Within OFR2, barium gallium germanide (Ba$_{4}$GaGe$_{7}$) [P-6m2] (remark: doubtful: it includes the strain energy of another functional's geometry) is found to have an excess enthalpy over a mechanical mixture of P6/mmm BaGa$_{2}$ and P6/mmm BaGe$_{2}$ of -15.27 meV per atom.